First-principles data

Compound; Case; Theory; Remark; ¹⁷O quadrupole coupling constant (C_Q) [MHz]
amorphous indium-zinc oxide (2:1 In:Zn); "O atom (bonded to 2 In and 2 Zn; 3.80 Å from the defect) at an O vacancy holding two H (charge +2; as one H on metal and a hydroxyl; the missing O was bonded to 4 In; nearest metals In at 1.9 Å, In at 2.0 Å, In at 2.4 Å, In at 2.6 Å and In at 3.3 Å)"; HSE06 on r2SCAN geometries; "such values missed their lab check; a learned potential made the glass; includes a lasting rearrangement of the glass"; -3.06
amorphous indium gallium zinc oxide with an atomic ratio of In:Ga:Zn = 1:3:6; "O atom (bonded to 1 In, 1 Ga and 2 Zn; 3.88 Å from the defect) at an O vacancy (charge +2; the missing O was bonded to 2 Ga and 1 Zn; nearest metals Ga at 1.8 Å, Zn at 1.9 Å, Ga at 2.7 Å, In at 3.1 Å and Zn at 3.1 Å)"; LAK on r2SCAN geometries; "such values missed their lab check; a learned potential made the glass"; 1.28